Calculated properties

Ba2IrC6 (space group Fm-3m) by GGA-PBEsol -> enthalpy of formation 1.46 eV atom⁻¹
BaSr$_2$Co$_3$O$_6$ (space group #5) by r2SCAN+rVV10 -> enthalpy of formation -2.04 eV atom⁻¹
AgHg2GaS4 (space group I-42m) by DFT-LDA -> enthalpy of formation -0.49 eV atom⁻¹
WMo$_2$S$_4$Se$_2$ (space group #187) by rev-vdW-DF2 -> enthalpy of formation -0.86 eV atom⁻¹